Calculated properties

crystal & symmetry & case & theory & computed bandgap energy [eV] & lab value \\
\hline
Hf4TaN4 & I4/m & - & hybrid DFT (HSE06) & 0.00 & - \\
Nb$_6$CN$_2$(10$\bar{1}$0) surface & P$\bar{3}$1m & film thickness 13.8 Å & r2SCAN+SOC & 0.00 & - \\
YPdNiIn(110) surface & F$\bar{4}$3m & film thickness 4.6 Å & hybrid DFT (HSE06) & 0.00 & - \\
VIr$_3$ & P6$_3$/mmc & - & HSE12s & 0.00 & - \\
MnSn & P6/mmm & - & PBEsol+SOC & 0.00 & - \\
V$_3$BC & Cmcm & - & hybrid DFT (HSE06) & 0.00 & - \\
ZrTiCu(100) surface & P4/nmm & film thickness 6.1 Å & r2SCAN+rVV10 & 0.00 & - \\
MgYPt2 & - & (110) film, about 7 Å thick, with Al for the outermost Mg & DFT-PBEsol & 0.00 & - \\
Ta$_6$Mo$_5$Co(001) surface & Immm & film thickness 20.2 Å & r2SCAN+rVV10 & 0.00 & - \\
NbRh(100) surface & Pmma & film thickness 13.6 Å & hybrid DFT (HSE06) & 0.00 & bulk NbRh (phase not stated): band gap 0 eV (a metal, no gap) \\
IrCoCuAl(110) surface & F$\bar{4}$3m & film thickness 8.2 Å & vdW-DF & 0.00 & - \\
AcZnAsO(100) surface & P4/nmm & film thickness 4.1 Å & hybrid DFT (HSE06) & 1.68 & - \\
LaPd & P21/m & - & optB88-vdW & 0.00 & - \\
In$_3$Te & Pnma & - & WC & 0.00 & - \\
LaCoAl(100) surface & P2$_1$/c & film thickness 9.4 Å & SCAN+rVV10 & 0.00 & - \\
Ti$_3$Cu$_2$Al$_4$(001) surface & C2/m & film thickness 6.8 Å & optB88-vdW & 0.00 & - \\
B5N4P & I-4 & (100) surface, 9.0 Å film & hybrid DFT (HSE06) & 2.56 & - \\
FePtCu(100) surface & Imm2 & film thickness 4.0 Å & hybrid DFT (HSE06) & 0.00 & - \\
Ag$_2$Al$_2$STe$_3$ & P1 & - & hybrid DFT (HSE06) & 2.10 & - \\
ThNiSi(100) surface & I4$_1$md & film thickness 8.1 Å & DFT (r2SCAN) & 0.00 & - \\
Ba3La4O9 & R3 & - & DFT (r2SCAN) & 3.34 & - \\
Zr$_2$VTe$_4$(110) surface & C2/m & film thickness 11.2 Å & hybrid DFT (HSE06) & 0.00 & - \\
GeO & Pca2$_1$ & two-dimensional crystal, 2-layer & hybrid DFT (HSE06) & 3.22 & - \\
HgSiS & Pmn2$_1$ & - & hybrid DFT (HSE06) & 0.00 & - \\
Nb$_3$B$_4$(010) surface & Immm & film thickness 6.6 Å & hybrid DFT (HSE06) & 0.00 & bulk Nb3B4 (Immm): band gap 0 eV (metallic, no gap) \\
CaGa$_2$Al(001) surface & Pnma & film thickness 16.7 Å & DFT (r2SCAN) & 0.00 & - \\
VZn5Pt3 & Imm2 & - & hybrid DFT (HSE06) & 0.00 & - \\
MnB(001) surface & Cmcm & film thickness 13.2 Å & DFT-PBEsol & 0.00 & bulk MnB (Pnma): band gap 0 eV (a metal, no gap) \\
YNi$_4$ZnSn$_2$ & R$\bar{3}$m & - & hybrid DFT (HSE06) & 0.00 & - \\
CaLaS2 & - & (110) film, about 12 Å thick ({100} on the underlying cubic axes), with Pb for the outermost Ca & WC & 0.00 & - \\
RhCu2Al3 & P-3m1 & (11-20) surface, 6.3 Å film & HISS & 0.00 & - \\
BaRuV2O8 & P-3m1 & (10-10) surface, 14.3 Å film & HISS & 0.00 & - \\